{"formula": "Sr3NdGe4O12", "sg": "P4/mmm", "xc": "r²SCAN+rVV10, from the optical spectrum", "plasma energy of the free electrons [eV]": 3.39}
{"formula": "Ba10Ge7O3", "sg": "P-6m2", "xc": "r²SCAN, from the optical spectrum", "plasma energy of the free electrons [eV]": 1.15}